We ran r²SCAN+rVV10 on PaK2RbS4 in #10 and found that its mean Bader charge on rubidium atoms is 0.78 e, its mean Bader charge on potassium atoms is 0.82 e, its mean Bader charge on protactinium atoms is 2.35 e and its mean Bader charge on sulfur atoms is -1.19 e.